Calculated properties

Ba3Pd2Au2 in Immm was studied in r2SCAN, where its crystal density equals 8.07 g cm⁻³, its ΔE vs. competing phases equals 61 meV per atom, its E_coh per atom equals 3.68 eV atom⁻¹ and its DOS at the Fermi level equals 0.55 per eV per atom. Within r2SCAN+rVV10, CsCuS3Te in P213 is found to have a formation energy of -0.56 eV atom⁻¹. Cu2WS4 in P-42m was studied in HSE06+D3, where its magnetic moment per atom equals 0.00 μB/atom. Mg2Ir5B2As in P4/mbm was studied in r2SCAN, where its atomic volume equals 13.1 Å3/atom. beryllium-doped GaAs with a dopant concentration of 10^18.3 cm⁻³, annealed at 575 °C after growth at 575 °C, an anion share of 0.5 and a hydrogen partial pressure of 10^−0.5 bar was studied in HSE (33% exact exchange) defect energies in mass action (remark: an upper limit), where its log₁₀ of the concentration of compensating charges in cm⁻³ equals 12. Cd3Cl3P in P-3m1 was studied in HSE06, where its theoretical direct band gap equals 3.06 eV. Within PBEsol, a cation-initiated Mg2Cd2Se3Te-on-In2PAs heterostructure containing P–Zn atom pairs, with the substrate under −0.6% strain is found to have an absolute strain in the barrier layer of 2.88 %. GdNiSb2 in P4/nmm was studied in r2SCAN, where its crystal density equals 8.44 g cm⁻³, its ΔE vs. competing phases equals 54 meV per atom, its E_coh per atom equals 4.19 eV atom⁻¹ and its DOS at the Fermi level equals 0.55 per eV per atom. CuMgZn in Imma was studied in r2SCAN, where its atomic volume equals 14.8 Å3/atom. Within VASP (PBE, rigid bands), H|Si1Ge1Si2|H at −2.5% strain with 22×10¹² electrons per cm² is found to have a ΔEg (Stark) of 58 meV, a VG of 2.80 V and a capacitive equivalent thickness of 1.73 nm. Within r2SCAN, BaCCu in C2/m is found to have a magnetic moment per atom of 0.00 μB/atom. Within r2SCAN+rVV10, InO4Sb in P21/c is found to have a magnetic moment per atom of 0.00 μB/atom.